* Y$_2$Mn$_2$Ga$_2$B (#12), under biaxial strain of -1% in the (100) plane: GGA-PBEsol DOS within ~0.2 eV of E$_F$ 0.587 states/eV per atom, strain energy per atom 2.177 meV per atom, mean in-plane stress σ$_∥$ (positive = tensile) -2.202 GPa
* La$_2$FeO$_4$ (#139): GGA-PBEsol magnetic moment 0.41 μB per atom
* MgS$_2$ (#205): DFT-LDA mean atomic volume 18.3 Å³ per atom
* Pt$_5$ZnAl$_2$ (#65), same cell size and shape as Ni$_5$ZnAl$_2$: AM05 computed band gap 0.00 eV
* GaNbCN (#187): GGA-PBEsol mean atomic volume 10.5 Å³ per atom
* ordered YSn$_{0.75}$Si$_{1.25}$ (#5): r2SCAN+SOC computed band gap 0.00 eV
* La$_4$AsS$_3$ (#166): r²SCAN (remark: doubtful: differences from other cells or methods may come from unequal k-meshes, smearings or other settings) DOS within ~0.2 eV of E$_F$ 0.453 states/eV per atom
* Ge3Pb8C (P3m1): r2SCAN+rVV10 (remark: doubtful: it includes the strain energy of another functional's geometry) ΔE$_f$ 0.52 eV per atom
* Hf$_4$CoCu$_3$ (#25): PET-OMat-S (machine-learned potential) Hill-averaged shear modulus G$_H$ 31.41 GPa, Hill-averaged Young's modulus 87.25 GPa, Poisson's ratio (Voigt–Reuss–Hill average) 0.389, speed of sound (longitudinal, polycrystalline) 3.809 km s⁻¹, transverse elastic wave velocity in the polycrystal 1.624 km s⁻¹, Debye temperature Θ$_D$ from the average sound velocity 213.4 K
* BaAgN (#15): PET-OMat-S (machine-learned potential) (remark: without LO-TO splitting) highest-frequency Γ mode without LO–TO splitting 613 cm^-1
* CdTl$_4$P$_4$Se (#160), [1$\bar{1}$00] axis strained uniaxially by +1.2%: HSE computed band gap 0.00 eV
* Cu2InAlSe4 (Aem2): PET-OMAD-S (machine-learned potential) mean atomic volume 22.7 Å³ per atom
* Hg$_2$GeSiP$_4$ (#82): PBE0 computed lowest direct band-gap energy E$_{dir}$ 2.091 eV
* double perovskite Sr$_2$AlTaO$_6$ (#225), [110] axis strained uniaxially by +2%: HSE06+BSE electron–hole binding energy of the lowest direct excitonic state 0.689 eV, reflectance at 589 nm 13.85 %, refractive index at 589 nm 2.186
* K$_3$WO$_4$F (#215): MS2 (remark: doubtful) harmonic average of the effective mass of holes over crystal directions 6.397 m_0
* FeCo$_4$Pt (#216), same cell size and shape as NbCo$_4$Pt: r²SCAN K$_0$ 166 GPa